Compound	Space group	System	Functional	Result
1T-TiSe2	P-3m1	Hf substituting for Ti, 11.1% Hf	LDA	density of states within about 0.4 eV of the Fermi level 0.358 states/eV per atom
Ni3TiSi8	C2/m, No. 12	Sb-on-Si substitution (site 2 of 4), site fraction 1/24	r2SCAN	substitution energy 2.02 eV